DFT results

Sc<sub>2</sub>PbTiO<sub>6</sub> in P4/mmm, No. 123, lattice parameters set to Sc<sub>2</sub>PbHfO<sub>6</sub> values
functional: DFT (PBE)
⟨d<sub>NN</sub>⟩: 2.148 Å
⟨d<sub>NN</sub>⟩ (Ti site, 12-fold coordination): 2.614 Å

AlB2-type molybdenum diboride, -3% biaxial (0001) strain at constant perpendicular cell length
functional: DFT (PBEsol)
⟨d<sub>NN</sub>⟩: 1.911 Å
minimum distance from B to its nearest neighbors: 1.689 Å
first-shell B bond distance (max.): 1.689 Å

Ag6InSn in P4/mmm, +3% biaxial strain in the (001) plane, other dimensions held
functional: DFT (PBE)
⟨d<sub>NN</sub>⟩: 3.035 Å
minimum distance from In to its nearest neighbors: 3.030 Å
first-shell In bond distance (max.): 3.125 Å

La<sub>2</sub>Pd<sub>2</sub>GaAs in Imm2, No. 44, lattice parameters set to La<sub>2</sub>Ni<sub>2</sub>GaAs values
functional: DFT (PBEsol)
⟨d<sub>NN</sub>⟩: 2.629 Å
⟨d<sub>NN</sub>⟩ (Pd site, 3-fold coordination): 2.393 Å